Computed values

compound & functional & remark & calculated band-gap energy of the gate insulator [eV] \\
\hline
amorphous Ga2O3 on GaN & dielectric-dependent PBE0 & a learned potential made the glass & 4.69 \\
GaN with a Si0.7Y0.3O1.85 overlayer & dielectric-dependent PBE0 & a learned potential made the glass & 7.81 \\
GaN with a GaLaO3 overlayer & dielectric-dependent PBE0 & a learned potential made the glass & 5.28 \\
GaN with a Si0.8Zr0.2O2 overlayer & dielectric-dependent PBE0 & a learned potential made the glass & 8.98 \\